Calculated properties

Q: What does r2SCAN+rVV10 give for a short-circuited metal/insulator/metal stack of monoclinic P21/c ZrO2(001) with O-terminated IrO2(100) contacts on both sides (8 cation planes thick, clamped to the polar phase's lattice, twofold axis a along the polar phase's long axis, rutile IrO2 strained to fit the film, single domain) (remark: not checked against measurements; an electrode reconstructed; an electrode reconstructed in the reference capacitor; an interface reacted in the reference capacitor; the film didn't stay polar in the reference capacitor)?
A: The energy relative to the same capacitor with a film that started polar is 44 meV per formula unit.